DFT results

1. Al3GaRh2Mn (01-15) (No. 160): r²SCAN adsorption energy of whole H2 in r2SCAN -0.45 eV